At the SevenNet-l3i5 (machine-learned potential) level, CoNiCu10 in C2/m shows a volume of 12 Å³/atom.

At the PET-MAD-S 1.6 (machine-learned potential) level, LaRu2GeP in I4mm shows a volume of 18 Å³/atom.

At the DFT (PBEsol) level, Mg4ZnS5 in I-4m2 shows a static ε_r of 7.

At the r2SCAN meta-GGA level, Y2Sc2CSn2 in I4/mmm shows a heat of formation of -1.0 eV atom⁻¹.

At the DFT-LDA level, CuRh2Pt in I4/mmm (remark: doubtful: it includes the strain energy of another functional's geometry) shows a heat of formation of 0.0 eV atom⁻¹.

According to DFT (PBEsol), InGa3S2Te4 in P1 has a directionally averaged hole effective mass (harmonic mean) of 0.352 m₀, a Hill shear modulus of 16.16 GPa, an E_VRH of 39.92 GPa, a largest normal-mode wavenumber at the simulation cell's Brillouin-zone center of 362.1 1/cm, an energy relative to the composition-weighted average of Ga2STe2 and In2STe2 in their Cc forms of 2.226 meV/atom and a Poisson's ratio ν_H in the Hill approximation of 0.235.

According to WC, α-calcium metal (+3% uniaxial strain along [111], other dimensions held) has an ab-plane ρ × λ of 11.76 10⁻¹⁶ Ω m² and a c-axis resistivity scaling figure of merit (ρ_0λ) of 12.90 10⁻¹⁶ Ω m².

At the AM05 level, VWO2 in R-3m shows a density of states within about 0.2 eV of the Fermi energy of 0.566 states/eV per atom and an average Fermi velocity of 3.653 10⁵ m/s.